DFT results

r2SCAN-D4//ωB97X-D3(BJ) predicts that gaseous GeClI3 (name: chlorotriiodogermane) (remark: this method's mean absolute error is over its lab check's limit) has an IE_v of 9.07 eV. PBE0-D3(BJ)//ωB97X-D3(BJ) gives gaseous BiPh2 (name: diphenylbismuth) (remark: not checked against measurements) an IE_v of 6.70 eV, an adiabatic ionization potential of 6.64 eV, a vertical electron affinity (VEA) of 1.35 eV, an electron affinity E(optimized neutral) − E(optimized anion) of 1.45 eV and an E(neutral) − E(anion) at the anion's equilibrium geometry of 1.44 eV. PBE0-D3(BJ)//ωB97X-D3(BJ) predicts that gaseous CdCl (name: cadmium monochloride) (remark: not checked against measurements) has an IE_v of 8.73 eV, an adiabatic ionization potential of 8.66 eV, a vertical electron affinity (VEA) of 1.99 eV, an electron affinity E(optimized neutral) − E(optimized anion) of 2.24 eV and an E(neutral) − E(anion) at the anion's equilibrium geometry of 2.56 eV. PBE0-D3(BJ)//ωB97X-D3(BJ) gives gaseous NH2F (name: fluoroamine) an IE_v of 11.37 eV. CCSD(T)//ωB97X-D3(BJ) predicts that gaseous HfCl(NH2)2 (name: diamidochlorohafnium) (remark: not checked against measurements) has an IE_v of 6.61 eV, an adiabatic ionization potential of 6.48 eV, a vertical electron affinity (VEA) of 0.59 eV, an electron affinity E(optimized neutral) − E(optimized anion) of 0.75 eV and an E(neutral) − E(anion) at the anion's equilibrium geometry of 0.84 eV. PBE0-D3(BJ)//ωB97X-D3(BJ) gives gaseous Sn(hmds)2 (name: bis(bis(trimethylsilyl)amido)tin) (remark: not checked against measurements) an IE_v of 7.47 eV, an adiabatic ionization potential of 7.10 eV, a vertical electron affinity (VEA) of 0.65 eV, an electron affinity E(optimized neutral) − E(optimized anion) of 1.17 eV and an E(neutral) − E(anion) at the anion's equilibrium geometry of 1.47 eV. PBE0-D3(BJ)//ωB97X-D3(BJ) predicts that gaseous Sn(vinyl) (name: vinyltin) (remark: not checked against measurements) has an IE_v of 6.77 eV, an adiabatic ionization potential of 6.74 eV, a vertical electron affinity (VEA) of 1.05 eV, an electron affinity E(optimized neutral) − E(optimized anion) of 1.11 eV and an E(neutral) − E(anion) at the anion's equilibrium geometry of 1.12 eV. r2SCAN-D4//ωB97X-D3(BJ) predicts that gaseous Sb(OH)3 (name: trihydroxoantimony) (remark: not checked against measurements) has an IE_v of 10.09 eV, an adiabatic ionization potential of 9.53 eV, an electron affinity E(optimized neutral) − E(optimized anion) of 0.27 eV and an E(neutral) − E(anion) at the anion's equilibrium geometry of 1.82 eV. B2GP-PLYP-D3(BJ)//ωB97X-D3(BJ) gives gaseous CoMe(CO)4 (name: tetracarbonyl(methyl)cobalt) (remark: not checked against measurements; the double hybrid and the other functionals disagree; spin-contaminated) an IE_v of 9.65 eV, an adiabatic ionization potential of 9.15 eV and an adiabatic electron affinity (AEA) for forming the rearranged anion of -0.50 eV. ωB97M-V//ωB97X-D3(BJ) predicts that gaseous FNO2 (name: nitryl fluoride) (remark: not checked against measurements) has an IE_v of 13.57 eV, an adiabatic ionization potential (cation consists of loosely bound fragments) of 11.93 eV and an adiabatic electron affinity (anion strongly elongated) of 1.78 eV. r2SCAN-D4//ωB97X-D3(BJ) predicts that gaseous Hf(NCO)2 (name: bis(isocyanato)hafnium) (remark: not checked against measurements) has an IE_v of 7.55 eV, an adiabatic ionization potential of 6.87 eV, a vertical electron affinity (VEA) of 1.11 eV, an electron affinity E(optimized neutral) − E(optimized anion) of 1.22 eV and an E(neutral) − E(anion) at the anion's equilibrium geometry of 1.50 eV. B2GP-PLYP-D3(BJ)//ωB97X-D3(BJ) gives gaseous TaBr (name: tantalum monobromide) (remark: not checked against measurements; includes a large, rough spin-orbit shift; a ground state's spin is unsure; spin-contaminated) an IE_v of 7.36 eV and an adiabatic ionization potential of 7.30 eV.